Calculated properties

Q: What does RPBE ΔSCF on r²SCAN+rVV10 geometries give for a surface Ti atom (bonded to 5 N, and to F of the adsorbate; level with the adsorbate-free surface's top heavy atom; one of 4 alike) beside intact adsorbed TiF4 on bare TiN(100) (coverage 0.86 per nm²) (remark: its lab check passed, but had no case like this)?
A: The Ti 2p3/2 CLS relative to the substrate component is 0.16 eV.

Q: What does r²SCAN ΔSCF on r²SCAN+rVV10 geometries give for a surface Ti atom (bonded to 5 O, and to Cl of the adsorbate; 0.8 Å below the adsorbate-free surface's top heavy atom) beside intact adsorbed Cl2 on bare (101) surface of anatase TiO2 (at a coverage of 0.86/nm²) (remark: its lab check passed, but had no case like this; less sure for a transition metal in a compound)?
A: The Ti 2p3/2 CLS relative to the substrate component is -0.11 eV, the initial-state part of BE(Ti 2p3/2) − BE(substrate Ti 2p3/2) is -0.33 eV and the Ti 2p3/2 core-level shift from the substrate line (final-state part only) is 0.22 eV.

Q: What does PBEsol ΔSCF on r²SCAN+rVV10 geometries give for a surface Ti atom (bonded to 8 Si, and to Cl of the adsorbate; 0.1 Å above the adsorbate-free surface's top heavy atom; one of 2 alike) beside reacted MoCl5 (split into Cl3Mo (on Si and Ti) and 2 × Cl (on Ti)) on bare C54-TiSi2(001) (coverage 0.64 per nm²) (remark: its lab check passed, but had no case like this; the thin slab distorts; the surface is metastable, as it has a lower form; may be in another magnetic state; other products may be lower)?
A: The Ti 2p3/2 CLS relative to the substrate component is 0.79 eV.